| Formula | Space group | System | Theory | Remark | Result |
|---|---|---|---|---|---|
| cubic Al3Sc intermetallic | Pm-3m, no. 221 | Cr substituting for Al | r²SCAN | not checked against measurements | relative formation energy of Cr (most stable site = 0) under extreme Al-rich conditions, at which a native defect forms at no energy cost 1.34 eV; relative formation energy of Cr (most stable site = 0) under extreme Sc-rich conditions, at which a native defect forms at no energy cost 0.00 eV; formation energy relative to the most stable Cr site, at the midpoint of the chemical potential range 0.00 eV |
| tetragonal molybdenum silicide MoSi2 | I4/mmm, no. 139 | Cr substituting for Mo | PBEsol | not checked against measurements | relative formation energy of Cr (most stable site = 0) under extreme Mo-rich conditions, at which a native defect forms at no energy cost 1.66 eV; relative formation energy of Cr (most stable site = 0) under extreme Si-rich conditions, at which a native defect forms at no energy cost 0.00 eV; formation energy relative to the most stable Cr site, at the midpoint of the chemical potential range 0.00 eV |